First-principles data

compound  space group  method  imaginary dielectric function ε2 (interband only) at 3 eV  imaginary dielectric function ε2 (interband only) at 5 eV
Hf4GaBi  I422  r2SCAN  16  10